DFT results

amorphous Hf64Lu30Ti6 oxide
functional: r²SCAN+rVV10
remark: a learned potential made the glass; this method failed its lab check; its conductivities tend to be low
Allen-Feldman thermal conductivity at 300 K: 0.798 W/(m K)
thermal diffusivity at 300 K: 0.320 mm²/s

amorphous In87Ge13 oxide
functional: r²SCAN+rVV10
remark: a learned potential made the glass; this method failed its lab check; its conductivities tend to be low
Allen-Feldman thermal conductivity at 300 K: 0.759 W/(m K)
thermal diffusivity at 300 K: 0.312 mm²/s

amorphous Si-La-O-N (cation ratio Si:La = 89:11, N/(N+O) = 0.21)
functional: r²SCAN+rVV10
remark: a learned potential made the glass; this method failed its lab check; its conductivities tend to be low
Allen-Feldman thermal conductivity at 300 K: 0.869 W/(m K)
thermal diffusivity at 300 K: 0.475 mm²/s

amorphous Ta0.44Zr0.33Al0.23Ox
functional: r²SCAN+rVV10
remark: a learned potential made the glass; this method failed its lab check; its conductivities tend to be low
Allen-Feldman thermal conductivity at 300 K: 0.822 W/(m K)
thermal diffusivity at 300 K: 0.348 mm²/s

amorphous Ge–Sb–Te–Se (32 at.% Ge, 15 at.% Sb, 25 at.% Te and 28 at.% Se)
functional: r²SCAN+rVV10
remark: a learned potential made the glass; this method failed its lab check; its conductivities tend to be low
Allen-Feldman thermal conductivity at 300 K: 0.164 W/(m K)
thermal diffusivity at 300 K: 0.123 mm²/s

amorphous Sb–Te–S (7 at.% Sb, 43 at.% Te and 50 at.% S)
functional: r²SCAN+rVV10
remark: a learned potential made the glass; this method failed its lab check; its conductivities tend to be low
Allen-Feldman thermal conductivity at 300 K: 0.147 W/(m K)
thermal diffusivity at 300 K: 0.115 mm²/s

amorphous Hf52Al48 oxide
functional: r²SCAN+rVV10
remark: a learned potential made the glass; this method failed its lab check; its conductivities tend to be low
Allen-Feldman thermal conductivity at 300 K: 0.906 W/(m K)
thermal diffusivity at 300 K: 0.355 mm²/s

amorphous zinc indium tin oxide (Zn0.46In0.35Sn0.19O1.365)
functional: r²SCAN+rVV10
remark: a learned potential made the glass; this method failed its lab check; its conductivities tend to be low
Allen-Feldman thermal conductivity at 300 K: 0.786 W/(m K)
thermal diffusivity at 300 K: 0.301 mm²/s